DFT results

Q: What does r²SCAN give for Tb₂Co₂Al (#71)?
A: The maximum atomic-sphere spin moment excluding 4f moments is 1.19 μ_B.

Task: estimate the r²SCAN result for Er2Cr2C3 (C2/m).
Answer: maximum atomic-sphere spin moment excluding 4f moments 0.75 μ_B

Q: What does r2SCAN+U give for BaDy₂MnO₅ (#62)?
A: The maximum atomic-sphere spin moment excluding 4f moments is 3.95 μ_B and the ΔE (lowest non-altermagnetic order minus lowest altermagnetic order) is -1.6 meV per magnetic atom.

Q: What does r²SCAN give for Nd₄MnOSe₆ (#186)?
A: The maximum atomic-sphere spin moment excluding 4f moments is 4.34 μ_B, the mean spin-splitting energy over the uppermost 1 eV of the occupied bands is 0.016 eV, the mean spin-splitting energy over the first 1 eV of the unoccupied bands is 0.011 eV and the ΔE (lowest non-altermagnetic order minus lowest altermagnetic order) is 0.0 meV per magnetic atom.

Task: estimate the r2SCAN+U result for PrMn₂O₅ (#55).
Answer: maximum atomic-sphere spin moment excluding 4f moments 3.28 μ_B and ΔE (lowest non-altermagnetic order minus lowest altermagnetic order) -3.2 meV per magnetic atom

Task: estimate the r²SCAN result for TbFeGe2 (P21/m).
Answer: maximum atomic-sphere spin moment excluding 4f moments 1.79 μ_B

Q: What does r²SCAN give for Tm₃Mn₃Ga₂Si (#189)?
A: The maximum atomic-sphere spin moment excluding 4f moments is 3.79 μ_B.

Task: estimate the r2SCAN+U result for BaErMn₂O₅ (#129).
Answer: maximum atomic-sphere spin moment excluding 4f moments 3.88 μ_B

Task: estimate the r²SCAN result for Sr₂ErRuO₆ (#14).
Answer: maximum atomic-sphere spin moment excluding 4f moments 1.59 μ_B, mean spin-splitting energy over the uppermost 1 eV of the occupied bands 0.013 eV, mean spin-splitting energy over the first 1 eV of the unoccupied bands 0.007 eV and ΔE (lowest non-altermagnetic order minus lowest altermagnetic order) -0.7 meV per magnetic atom

Task: estimate the r²SCAN result for DyMnCu₄P₃ (#62).
Answer: maximum atomic-sphere spin moment excluding 4f moments 3.89 μ_B and ΔE (lowest non-altermagnetic order minus lowest altermagnetic order) -72 meV per magnetic atom

Task: estimate the r2SCAN+U result for HoCrTeO₆ (#163).
Answer: maximum atomic-sphere spin moment excluding 4f moments 2.42 μ_B

Q: What does r2SCAN+U give for Sr2TbCu2GaO7 (Ima2)?
A: The maximum atomic-sphere spin moment excluding 4f moments is 0.59 μ_B, the mean spin-splitting energy over the uppermost 1 eV of the occupied bands is 0.006 eV, the mean spin-splitting energy over the first 1 eV of the unoccupied bands is 0.002 eV and the ΔE (lowest non-altermagnetic order minus lowest altermagnetic order) is 0.0 meV per magnetic atom.